Crystal & Symmetry & Case & Functional & Remark & Result \\
\hline
TiMoS4 & P-6m2 & - & GFN1-xTB (tight binding) & doubtful: it relaxed to a cell whose proportions differ from the given one's by over 8% & mean density of states in a window of roughly ±0.4 eV centred on E$_F$ 0.405 states/eV per atom \\
FeCo & Pm$\bar{3}$m & (110)-oriented surface, 3.9 Å thick & PBE & doubtful: the cells may differ in a second way, such as a distortion that only some of them made, so their differences needn't come from the stated change & mean density of states in a window of roughly ±0.2 eV centred on E$_F$ 3.167 states/eV per atom \\
B2TaNbO8 & I-4m2 & - & PBE & - & directionally averaged hole effective mass (harmonic mean) 1.857 m_e; ΔE$_{mix}$ vs. I41/amd BNbO$_4$ and I41/amd BTaO$_4$ -0.086 meV per atom \\
TiSi (titanium monosilicide) & Cmmm & $\mathrm{Zr_{Ti}}$, 1 in every 16 substituted & MACE-MPA-0 (machine-learned potential) & - & substitution energy 0.16 eV \\
ordered SnS$_{1.5}$Te$_{0.5}$ & P3m1 & $\mathrm{I_{Te}}$, 1 in every 4 substituted & AM05 & - & mean density of states in a window of roughly ±0.4 eV centred on E$_F$ 0.256 states/eV per atom \\
ordered GaTe$_{0.25}$Se$_{0.75}$ & P2/m & 2D sheet, 2L & HSEsol & - & calculated energy gap 1.90 eV \\
ScGe2SbTe5 & P3m1 & Hg substituting for Sb, 1 in 4 & rev-vdW-DF2 & - & a-axis length 4.195 Å; cell length c 17.14 Å; average distance from the dopant site to its 6 nearest neighbors 3.131 Å; volume change per atom -0.428 % \\
ordered Mg$_{0.5}$Zn$_{0.5}$S & R3m & (11$\bar{2}$0)-oriented surface, 3.9 Å thick & optB88-vdW & - & E$_{vac}$ − E$_{CBM}$ 3.59 eV \\